First-principles data

Within transition-state theory on r²SCAN+rVV10, the reaction Ge2H6 → Ge2H5* + H* (with the H going to the surface's O, opening one of the surface's Si-O bonds) on dried amorphous SiO₂ with 1.4 × 10¹⁴ free OH/cm² and strained, exposed surface Si (supercell area 1.45 nm², p_gas = 10 Pa) (remark: this method missed its lab check on sticking probabilities; one patch of a glass that a learned potential made; the slab has a lower form) is found to have a log10 of the net rate per site in s⁻¹, ignoring competing reactions (150 °C) of -9.1, a log10 of the net rate per site in s⁻¹, ignoring competing reactions (250 °C) of -7.2, a log10 of the net rate per site in s⁻¹, ignoring competing reactions (350 °C) of -5.9 and a log10 of the net rate per site in s⁻¹, ignoring competing reactions (450 °C) of -5.0.